Simulation summary

| Formula | Functional | Remark | Work of interfacial separation [J m-2] | Junction contact potential [eV] |
|---|---|---|---|---|
| W2C(111) covered by NbAs(001) | r2SCAN+rVV10 | the work of separation and contact potential missed their lab checks | 3.04 | 0.06 |